Calculations on the (001) surface of FeGa3 in P42/mnm (9.7 Å film) with PET-OMat-S (machine-learned potential) yield a surface energy of 1.5 J/m2. Calculations on a neutral vacant H site (site 3 of 4) in CaMgH$_4$ in P2$_1$/m, #11 (24-atom supercell) with PBE0@PBE yield a theoretical gap between filled and empty levels of 1.788 eV, a net spin moment of the cell of 1 μB and a largest spin moment on one atom of 0.056 μB.